First-principles data

Within PBEsol, β-Mg₂P₂O₇ [C2/m] ((001) in-plane biaxial strain of -1.6%) (remark: doubtful) is found to have a directional harmonic mean hole mass ⟨1/mh*⟩⁻¹ of 2.181 m_0.
Al4Se3S [P3m1] was studied in r2SCAN+D4, where its directional harmonic mean hole mass ⟨1/mh*⟩⁻¹ equals 0.569 m_0.